Simulation summary

formula & symmetry & case & method & ¹³C hyperfine tensor eigenvalue with the smallest absolute value [MHz] & ¹³C hyperfine tensor eigenvalue with the second-largest absolute value [MHz] & largest-magnitude principal component of the carbon-13 HFC tensor [MHz] & core polarisation term of the ¹³C isotropic HFCC [MHz] \\
\hline
4H-SiC & P63mc & W on Si's site, 4H polytype, charge 0, spin 1, on the quasi-cubic site of Si, about C3v symmetry, nucleus: C with 4 Si at 1.88 to 1.89 Å, 4.88 Å from the atom with the most spin, mean of 3 alike & DFT-HSE06 & 1.67 & 1.69 & 2.75 & -0.18 \\